Simulation summary

Within DFT-PBEsol, NaBiSSe [No. 160] is found to have an arithmetic mean of the Voigt and Reuss shear moduli of 23.87 GPa, an aggregate Young's modulus Y (VRH) of 59.80 GPa, an elastic tensor component C11 of 84.24 GPa, an elastic tensor component C12 of 25.40 GPa and an elastic tensor component C13 of 24.35 GPa.
Within PET-OMat-S (machine-learned potential), WMoCrC3 [P-6] is found to have an arithmetic mean of the Voigt and Reuss shear moduli of 239.0 GPa, an aggregate Young's modulus Y (VRH) of 580.6 GPa, an elastic tensor component C11 of 607.0 GPa, an elastic tensor component C12 of 173.6 GPa, an elastic tensor component C13 of 173.1 GPa and an elastic tensor component C33 of 829.6 GPa.